Calculated properties

Crystal; Space group; System; Functional; Remark; Surface formation energy [J/m2]; experiment
Pb; Fm-3m; (100) surface; r²SCAN; -; 0.31; Pb (fcc, Fm-3m): mean surface energy = 0.61 J/m² (best value, extrapolated to 0 K)
GeSi7C8; P3m1; (21-30) facet; r²SCAN; -; 2.73; -
Ba2CuNbO6; Fm-3m; (111) facet; r²SCAN; -; 1.03; -
ThHfO4; I41/a; (103) surface; r²SCAN+rVV10; -; 1.57; -
Hf2TaTe2; I4/mmm; (001) facet; r²SCAN+rVV10; -; 0.24; -
NaAlGeO4; Pna2_1; (010) facet; r²SCAN; -; 1.13; -
TaNb4S4; R3m; (01-15) surface; r²SCAN; -; 1.24; -
Co2GeSe; Pmn2_1; (101) facet; r²SCAN+rVV10; -; 1.11; -
La2Pd6Si; Immm; (031) facet; r²SCAN; -; 1.25; -
Ag48HgS23; Amm2; (100) facet; r²SCAN; -; 0.40; -
LaNi2Ir3; P6/mmm; (20-21) facet, spin polarisation off; GGA-PBEsol; -; 2.28; -
SrNdAlGeO6; P4_2/m; (100) facet; r²SCAN; may be polar; 1.66; -